First-principles data

zinc-blende GaP [F-43m], Si on P's site, charge -1; PBEsol; interatomic separation r(Si-Ga) for the 4 Ga atoms closest to Si 2.35 angstrom; Si–Ga bond-stretching force constant (4 nearest Ga neighbours) 8.4 eV/Å²